Ga2NiSe4 in No. 164 by r²SCAN+rVV10 (remark: without LO-TO splitting) -> highest zone-center phonon 316 cm⁻¹